Computed values

We ran rev-vdW-DF2//r²SCAN+rVV10 on EtOH adsorbed on bare amorphous HfO2 (coverage 0.84 per nm², reacted: split into C2H5O (on Hf) and H (on O), 1 O-H bond opened) (remark: not checked against measurements; one small patch, and a learned potential made the glass; other products may be lower) and found that its ΔE_ads, reactive, from the gas phase (exothermic < 0) is -1.87 eV.